Calculated properties

Crystal, Space group, System, Theory, Remark, Result
tetragonal HfSnO4 (hafnium tin oxide), P-4m2, -, GW (G0W0@PBE), -, calculated electronic band gap 2.93 eV
cubic TiIn intermetallic, Pm-3m, in the unit cell of HfIn, AM05, doubtful, mean Fermi speed 2.234 10⁵ m/s
monoclinic ordered Si2.5Ge0.5N4, Pm, +2.4% strain applied along the [010] axis, PBEsol, -, volume 10.9 Å^3/atom
YIn2N3, Immm, -, WC, -, calculated electronic band gap 0.27 eV